When RbLaCo2Cl8 in R-3 is calculated with DFT-HSE06, the maximum absolute local magnetic moment on Co (atomic-sphere integration) is 2.57 Bohr magnetons.